Computed values

| formula | symmetry | theory | density of states N(E) averaged over approximately EF ± 0.2 eV [states/eV per atom] |
|---|---|---|---|
| Mg4Rh3Ni | R-3m, #166 | DFT (r2SCAN) | 0.456 |